Cu₂PrSi₂ (space group I4/mmm, tetragonal), (100) surface plane, film thickness 4.0 Å / PBEsol / vacuum work function: 3.87 eV
WSi₂C₃ (space group Imm2, orthorhombic), (100) surface plane, film thickness 4.6 Å / optB88-vdW / vacuum work function: 4.99 eV
Sn₂Ni (space group Pnma, orthorhombic), (100) surface plane, film thickness 10.1 Å / PBEsol / vacuum work function: 4.32 eV
Ga₃RuSr₂ (space group P6₃/mmc, hexagonal), (101̄0) surface plane, film thickness 5.0 Å / HSE06 (remark: doubtful) / vacuum work function: 2.27 eV
Ga₂Sc₄O, thin film exposing the (100) face, thickness t ≈ 8 Å (ordered-cell indices), Lu substitution at the outermost Sc sites / r²SCAN / vacuum work function: 3.26 eV
SnAg₃Mg₄ (space group R3̄m, rhombohedral), (112̄0) surface plane, film thickness 11.8 Å / PBEsol / vacuum work function: 3.97 eV
MgZr3Pt2PdIn2 (space group Amm2), (010) surface, 19.6 Å film / HSE06 / vacuum work function: 4.08 eV
Hf4GeC2P (space group P-6m2), (11-20) surface, 5.0 Å film / HSE06 / vacuum work function: 3.52 eV